the gas-phase dissociative electron attachment e⁻ + MgCl(SMe) → Mg(SMe)⁻ + Cl was studied in ωB97M-V//ωB97X-D3(BJ) (remark: not checked against measurements), where its thermochemical threshold energy at 0 K equals 3.41 eV.